At the r2SCAN meta-GGA level, bismuth tantalate (I41/a) shows a mean Bader charge (Bi) of 2.12 e, a mean Bader charge (Ta) of 2.89 e and a mean Bader charge (O) of -1.25 e.

According to r2SCAN+U, WBaF6 (C2/m) has a mean Bader charge (Ba) of 1.79 e, a mean Bader charge (W) of 2.74 e and a mean Bader charge (F) of -0.75 e.

According to r2SCAN+rVV10, RbO2F2 (P-1) has a mean Bader charge (Rb) of 0.90 e, a mean Bader charge (O) of 0.19 e and a mean Bader charge (F) of -0.64 e.

At the r2SCAN+rVV10 level, C12H8Cl2N2 (P21/c) shows a mean Bader charge (C) of 0.07 e, a mean Bader charge (H) of 0.09 e, a mean Bader charge (N) of -0.51 e and a mean Bader charge (Cl) of -0.25 e.

According to r2SCAN+rVV10, AlBiCl6 (P21/c) has a mean Bader charge (Bi) of 1.74 e, a mean Bader charge (Al) of 2.46 e and a mean Bader charge (Cl) of -0.70 e.

According to r2SCAN meta-GGA, Ni12Sr2P7 (P-6) has a mean Bader charge (Sr) of 1.30 e, a mean Bader charge (Ni) of 0.14 e and a mean Bader charge (P) of -0.60 e.

According to r2SCAN meta-GGA, ThSe2O7 (P21/c) has a mean Bader charge (Th) of 2.97 e, a mean Bader charge (Se) of 2.59 e and a mean Bader charge (O) of -1.16 e.

At the r2SCAN meta-GGA level, K2BaMo2O8 (R-3m) shows a mean Bader charge (K) of 0.88 e, a mean Bader charge (Ba) of 1.68 e, a mean Bader charge (Mo) of 2.66 e and a mean Bader charge (O) of -1.10 e.